First-principles data

tetragonal Ta<sub>2</sub>Mn<sub>3</sub>O<sub>8</sub>(121) slab [I4<sub>1</sub>/a]
functional: DFT-r2SCAN
ionisation energy: 4.61 eV

tetragonal Na<sub>4</sub>C<sub>3</sub>N<sub>4</sub>(001) slab [I-42d]
functional: DFT-r2SCAN
ionisation energy: 5.13 eV

tetragonal magnesium silicon nitride (MgSiN<sub>2</sub>) [P4<sub>1</sub>2<sub>1</sub>2], (100) slab
functional: r2SCAN+rVV10
ionisation energy: 5.09 eV

barium nickelate (BaNiO₃) [Pn-3], (111) facet, spin-paired calculation
functional: DFT-r2SCAN
ionisation energy: 2.93 eV